When monoclinic CuIrRu$_8$Ni$_6$ (C2/m) is calculated with DFT-LDA (remark: doubtful: it includes the strain energy of another functional's geometry), the alloy formation enthalpy from the P2/m parent compounds CuRu$_4$Ni$_3$ and IrRu$_4$Ni$_3$ is 4.226 meV atom⁻¹.